When a Ga atom (in C4H10Ga; bonded to 2 C, and to N and Ti of the surface) of the adsorbed product of the step GaEt3 → GaEt2* + Et* on bare TiN(100) (coverage 0.86 per nm²) is calculated with r²SCAN ΔSCF on r²SCAN+rVV10 geometries (remark: its lab check passed, but had no case like this; its calibration, in a metal, may not carry over; the product may have lower forms), the binding energy of the Ga 2p3/2 photoemission line (zero at the Fermi level, calibrated using one measured line) is 1116.27 eV.
We ran HISS on interstitial H in a non-crystalline In-Si-Zn mixed oxide (In:Si:Zn = 3:1:2 by moles of metal) (remark: a learned potential made the glass; not checked against measurements; leaves out levels buried in the valence band; some of its traps are shallow in r2SCAN, and may ionise in a larger cell) and found that its standard deviation over sites of the occupied Kohn-Sham defect level, charge -1, hydroxyl beside two trapped electrons is 0.53 eV.
We ran LC-ωPBE-D3(BJ)/SMD//B3LYP-D4 on the reaction of the HF<sub>2</sub>⁻ anion with Si(OSiH<sub>3</sub>)F<sub>2</sub>–OSiH<sub>3</sub> (model compound for SiO<sub>2</sub>) that cleaves the Si–O linkage in water (plus 4 explicit H2O, etchant conc. 1 M, proceeding associatively) (remark: this method missed its lab check) and found that its relative Gibbs energy of the post-reaction complex (25 °C, separated reactants as zero) is 1.2 kJ mol⁻¹.
When As on Ga's site in CuAu-I ordered InGaAs2 in P-4m2 (net spin 0 μB at charge +2 and 1 μB at charge +1) is calculated with DD-r²SCAN, the mass-weighted atomic displacement between the relaxed +2 and +1 charge states is 2.15 amu^½ Å and the max. atomic displacement, +2/+1 is 0.10 angstrom.
We ran r²SCAN+rVV10 on interstitial cobalt in 1T-HfS<sub>2</sub> and found that its Bader charge on Co for defect charge state q = +2 is 1.05 e, its Bader charge on Co for defect charge state q = +1 is 0.75 e and its Bader charge on Co for defect charge state q = -1 is 0.30 e.
When the dissociation of adsorbed HCOOH into adsorbed CHOH and O on CH<sub>2</sub>CHCH<sub>2</sub>-precovered Ru(0001) (2.9 CH<sub>2</sub>CHCH<sub>2</sub> per nm²) (periodic surface cell of 1.02 square nanometres) is calculated with rev-vdW-DF2, the O-C separation at the saddle point for the dissociating bond is 1.93 angstrom, the rigid-slab imaginary frequency at the first-order saddle point, given as a positive number is 426 cm-1, the Bader charge on the adsorbate in the transition state (net) is -0.83 e and the ZPE correction to E<sub>a</sub>,fwd is -0.03 eV.
We ran optB88-vdW on rev-vdW-DF2 geometries on an ordered monolayer of the thiol C12H26S (R-SH → RS* + H*, R = dodecyl, H* on a surface anion) on bare α-Al2O3(1-102) (remark: this kind of calculation missed its lab check) and found that its packing density with the lower energy per molecule (2.74 vs. 4.11) is 4.11 molecules/nm².
We ran r2SCAN on an O atom (bonded to 3 Ga; 2.75 Å from the defect) at interstitial H (charge +1; as a hydroxyl; nearest metals Ga at 2.4 Å, Ga at 2.7 Å, Ga at 3.1 Å, Ga at 3.3 Å and Ga at 3.3 Å) in amorphous Ga2O3 (remark: not checked against measurements; a learned potential made the glass; without the cell's charged background, about 0.2 eV higher per unit of positive charge; with the core hole its sign may differ) and found that its O 1s binding energy shift without final-state effects, relative to the O average in the defect-free film is 0.32 eV and its initial-state contribution to the O 1s binding energy shift, referenced to the same atom with no defect present is 0.01 eV.
We ran RPBE on rescaled r²SCAN geometries on one additional Cl atom incorporated in an amorphous W<sub>4</sub>N matrix (in one cell, at the highest saddle of the easiest endless path, with nearby atoms W 2.29, W 2.33, W 2.37, N 2.58, W 2.58, W 2.83, W 2.90 Å away, without zero-point energy) (remark: not checked against measurements; for H in metallic glasses such barriers are mostly above the measured ones; a learned potential made the glass) and found that its overall activation barrier per atom for permeation from Cl<sub>2</sub> in the gas phase is 3.58 eV and its diffusion activation energy is 2.65 eV.
We ran HSE06 on ZrO<sub>2</sub>:Y,Cl (P21/c monoclinic) with 3.12% cation-site Y and 1.56% anion-site Cl (unstressed, disorder represented by a single Zr<sub>31</sub>YO<sub>63</sub>Cl quasirandom cell) (remark: not checked against measurements) and found that its shortest cell edge in the pseudocubic setting is 5.168 angstrom, its median of the three pseudocubic lattice parameters is 5.241 angstrom and its longest cell edge in the pseudocubic setting is 5.307 angstrom.
When near-interface Ti_In in an a-HfO<sub>2</sub>/a-In<sub>3</sub>GaZn<sub>2</sub>O<sub>8</sub> stack (site in the amorphous In<sub>3</sub>GaZn<sub>2</sub>O<sub>8</sub> film, 0.9 Å off interface 2, CN = 6 (O)) is calculated with TASK (remark: one site in one model; shallow levels aren't counted), the charge state stable throughout the band gap of amorphous In<sub>3</sub>GaZn<sub>2</sub>O<sub>8</sub> is 1 e.
We ran r2SCAN on antimony diffusion by exchange with a vacancy in cubic NiSi<sub>2</sub> in Fm-3m (Si sublattice, paired with V_Si, rich limits at the elemental references or the onset of spontaneous vacancy formation, other compounds not considered) (remark: this method missed its lab check; an upper bound; diffusion in real samples may be far faster) and found that its diffusion activation energy at the equilibrium vacancy concentration under Ni-rich conditions is 0.82 eV and its diffusion activation energy at the equilibrium vacancy concentration under Si-rich conditions is 0.98 eV.